According to HSE06 hybrid DFT, LaO2 [Immm] has a lattice constant a of 3.722 Å, a lattice constant b of 4.426 Å, a lattice constant c of 11.98 Å, a density of 5.753 g/cm³, a mean distance to the nearest neighbour of 2.059 Å and a shortest distance between two atoms of 1.470 Å.
According to HSE06 hybrid DFT, CoGdB2 [Cc] has a largest spin moment on one atom of 6.910 μB.
At the SCAN+rVV10 level, the (11-20) surface of BaPd2Au [R-3m] (9.2 Å film) shows a work function of 3.69 eV.
At the DFT-LDA level, Fe4YAs2 [P4_2/mnm] shows a density of states within about 0.4 eV of the Fermi level of 1.197 states/eV per atom, a spin polarisation near the Fermi level of -23.27 % and a largest spin moment on one atom of 1.767 μB.
At the EV93 level, the point defect V(Hf)^0 (site 1 of 3) in Mo2NbHf3N6 [R3] (48-atom cell) shows a density of states within about 0.4 eV of the Fermi level of 0.370 states/eV per atom.
According to r2SCAN meta-GGA, Nb2Zr3CN4 [Cm] has a lattice constant a of 5.560 Å, a lattice constant b of 3.209 Å and a lattice constant c of 13.19 Å.
According to DFT (PBEsol), the point defect W(Cr) in Cr2K2O7 [C2/c] (1 in 8) has a theoretical widest gap near the Fermi level of 2.709 eV and a theoretical gap between filled and empty levels of 2.709 eV.
According to HSE06 hybrid DFT, the (1 0 0) facet of Mn2Sc2CSi2 [I4/mmm] (5.7 Å film) has a density of states within about 0.2 eV of the Fermi level of 0.366 states/eV per atom, a spin polarisation near the Fermi level of 21.07 % and a largest spin moment on one atom of 3.542 μB.